DFT results

| Compound | Space group | Method | Minimum eigenvalue of the hole effective-mass tensor [m₀] | Hole effective mass in the heaviest direction [m₀] | abs(Ev↑ − Ev↓) [eV] | Energy separation between the highest and second-highest valence bands at the VBM k-point [eV] |
|---|---|---|---|---|---|---|
| rhombohedral AsS3 | R-3c | r²SCAN+rVV10 | 1.17 | 1.29 | 0.00 | 0.05 |